DFT results

## VSnSe4, sheet, on the lattice of TaSnSe4
PW91 results
density of states within about 0.2 eV of the Fermi energy: 0.512 states/eV per atom

## tetragonal Li3SeS2 (P4/mmm, #123), under 10 GPa
revPBE+D3(BJ) results
density of states within about 0.2 eV of the Fermi energy: 0.259 states/eV per atom